First-principles data

At the scalar-relativistic PBE0 level, a neutral Tc atom interacting with a neutral Os atom in vacuum (CM-frame energies, classical scattering off the repulsive wall of the lowest electronic state found) (remark: not checked against measurements) shows an elastic momentum-transfer cross section Qm at 100 eV of 4.73 Å², an elastic momentum-transfer cross section Qm at 300 eV of 3.26 Å², an elastic momentum-transfer cross section Qm at 1000 eV of 1.96 Å² and an elastic momentum-transfer cross section Qm at 3000 eV of 1.10 Å².